First-principles data

Fr2NpO2Br4 in P21/c by r²SCAN+rVV10 shifted to the HSE06 gap → refractive index at 589 nm in a direction 17° from the a axis 1.83, index of refraction for b-polarized light (589 nm) 1.89, refractive index (589 nm, 31° from c) 1.90